DFT results

crystal & space group & theory & remark & result & experiment \\
\hline
shandite-type Ni3Pb2Se2 & R-3m & r2SCAN+rVV10, for the best-conducting or the mean polarisation & above a zero of ε1 at 0.87 eV that is too damped to count & energy of the lowest plasmon for the best-conducting or the mean polarisation 15.27 eV & - \\
CuPaCl6 & R-3 & DFT (PBEsol) & - & magnetic moment 0.00 μB per atom & - \\
Mg2O9Ta2Zn2 & P-3c1, No. 165 & r2SCAN+rVV10 & - & volume 10.8 Å³ per atom & - \\
anti-Ruddlesden-Popper I2Na4O & - & r2SCAN+rVV10 & - & hole mass in the heaviest direction 20.84 mₑ; holes' distance to the next band at their edge 0.00 eV; electrons' least distance to the next band, among the states near their edge 1.40 eV; holes' least distance to the next band, among the states near their edge 0.00 eV & - \\
tin sesquioxide & Pmn2_1, No. 31 & DFT-LDA & - & density 6.49 g/cm³ & - \\
SrNdBi6 & Fm-3m & DFT (PBEsol) & - & rise of pressure for each kelvin at fixed volume and 300 K by PBEsol 3.47 MPa/K; adiabatic warming under pressure at 300 K by PBEsol 13.7 K/GPa & - \\
F4Li11O9Ta3 & Cm, No. 8 & an independent-particle absorption spectrum (r2SCAN+rVV10, shifted to HSE06's gap) & - & refractive index at 589 nm 2.07; theoretical height of the onset of absorption above the band gap 0.42 eV & - \\
Cl8SnSr3 & I4/mmm, No. 139 & r2SCAN+rVV10 & - & magnetic moment 0.00 μB per atom & - \\
As2MoTe2 & P3m1, No. 156 & r2SCAN, on the structure from HSE06 & - & electronic permittivity in r2SCAN 10.88 & - \\
indium(I) iodide & Immm, No. 71 & r2SCAN+rVV10 & - & theoretical least direct gap 1.52 eV & - \\
sodium lutetium sulfide & R-3m, No. 166 & HSE06 hybrid DFT & - & theoretical least direct gap 4.35 eV; density 4.98 g/cm³; energy above competing phases -166 meV/atom & - \\
AgBiS2 & Fd-3m & r2SCAN+D4 & - & formation energy -0.33 eV per atom & AgBiS2 (phase not stated): formation enthalpy = -118.6 kJ/mol (298 K, EMF) \\